First-principles data

1. Rb<sub>3</sub>AsS<sub>3</sub> (P2<sub>1</sub>3), (100) face: r²SCAN IP 3.71 eV